Simulation summary

Hg2Zn2SeTe3 [Pm], Cl substituting for Se (site 1 of 2), 1 in 4 by r2SCAN+D3(BJ) (remark: doubtful) -> substitution energy 0.1 eV